[rev-vdW-DF2] atomic Si adsorbed on Ni/Si-terminated NiSi(010) (axes b < a < c): q_ads (Bader) = 0.29 e, ΔΦ (after minus before adsorption) at one adsorbate per 1.16 nm² = -0.08 eV, maximum harmonic vibrational wavenumber of the adsorbate = 293 cm^-1
[rev-vdW-DF2] Mo(CH3)F5 adsorbed on Mo(111): q_ads (Bader) = -2.05 e, ΔΦ (after minus before adsorption) at one adsorbate per 1.2 nm² = 0.44 eV, maximum harmonic vibrational wavenumber of the adsorbate = 3052 cm^-1
[rev-vdW-DF2] Ru(tmm)(CO)3 adsorbed on Ru(0001) precovered with 10.1 O per nm², 1.59 nm² cell, tmm: trimethylenemethane: q_ads (Bader) = -0.03 e, adsorption-induced work function shift Δφ = -0.81 eV, maximum harmonic vibrational wavenumber of the adsorbate = 3141 cm^-1
[r²SCAN+rVV10] Si(OEt)4 adsorbed on Si(111), with one H on each top Si atom, coverage 0.87 per nm², intact: adsorbate net charge from Bader analysis = -0.03 e, ΔE_vac on adsorption = -0.21 eV
[rev-vdW-DF2] CH3NHCCH2_ads on nickel (111): q_ads (Bader) = -0.26 e, ΔΦ (after minus before adsorption) at one adsorbate per 0.85 nm² = -1.17 eV, maximum harmonic vibrational wavenumber of the adsorbate = 3350 cm^-1
[rev-vdW-DF2] CCHCHCHCO adsorbed on Rh(211): q_ads (Bader) = -0.80 e, ΔΦ (after minus before adsorption) at one adsorbate per 1.07 nm² = -0.39 eV, maximum harmonic vibrational wavenumber of the adsorbate = 3054 cm^-1
[r²SCAN+rVV10] NH3 adsorbate on a clean MgO(100) substrate, 0.71 intact molecules per nm²: adsorbate net charge from Bader analysis = 0.00 e, ΔE_vac on adsorption = -0.49 eV
[r²SCAN+rVV10] NH2 on amorphous HfO2 with fluorine at 6.7 per nm², 0.84 intact molecules per nm² (remark: one small patch, and a learned potential made the glass; the surface is metastable, as it has a lower form; a bond of the surface opens): adsorbate net charge from Bader analysis = 0.09 e, ΔE_vac on adsorption = -0.65 eV, adsorbate magnetic moment, Hirshfeld spin analysis, magnitude = 0.94 μB
[r²SCAN+rVV10] N2 adsorbate on a clean RuAl(110) substrate, 1.00 intact molecules per nm²: adsorbate net charge from Bader analysis = -0.26 e, ΔWF on adsorption = 0.15 eV
[r²SCAN+rVV10] CH4 on pristine hexagonal wurtzite ZnO(10-10), 0.75 intact molecules per nm²: adsorbate net charge from Bader analysis = 0.02 e, ΔE_vac on adsorption = -0.22 eV
[rev-vdW-DF2] Al(CH3CH(CH2)CH3)3 adsorbed on Al-terminated θ-CuAl2(001) precovered with 21.9 Cu per nm², in-plane cell area 1.83 nm² (remark: the layer has a lower arrangement that the search missed; the layer is metastable): q_ads (Bader) = 0.16 e, adsorption-induced work function shift Δφ = -0.46 eV, maximum harmonic vibrational wavenumber of the adsorbate = 3004 cm^-1
[rev-vdW-DF2] Hf(HN(CH3)2)(NH2) adspecies on the (100) surface of Hf/N-terminated HfN (remark: the program warned about an electronic state): q_ads (Bader) = 0.19 e, ΔΦ (after minus before adsorption) at one adsorbate per 1.03 nm² = -0.83 eV, maximum harmonic vibrational wavenumber of the adsorbate = 3364 cm^-1
[r²SCAN+rVV10] MeSH adsorbed on bare cubic TaN(100), distorted, 0.65 intact molecules per nm² (remark: the thin slab distorts; the surface is metastable, as it has a lower form): adsorbate net charge from Bader analysis = 0.01 e, ΔWF on adsorption = -0.38 eV
[r²SCAN+rVV10] Si(nPr)(OMe)3 adsorbed on α-cristobalite SiO2(101) with 2.4 OSiMe3 and 2.4 OH per nm², coverage 0.61 per nm², intact (remark: distant slab atoms move, so it may depend on the cell's size; one of several forms of this termination): adsorbate net charge from Bader analysis = 0.02 e, ΔE_vac on adsorption = -0.27 eV
[rev-vdW-DF2] CHC adsorbed on Al-terminated Al3Ti(110): q_ads (Bader) = -2.92 e, ΔΦ (after minus before adsorption) at one adsorbate per 1.4 nm² = -0.10 eV, maximum harmonic vibrational wavenumber of the adsorbate = 2956 cm^-1
[rev-vdW-DF2] AlHCl_ads on iridium (111) (remark: a bond is so stretched that an adsorbate may be little more than its pieces): q_ads (Bader) = 1.18 e, ΔΦ (after minus before adsorption) at one adsorbate per 1.03 nm² = 0.12 eV, maximum harmonic vibrational wavenumber of the adsorbate = 2021 cm^-1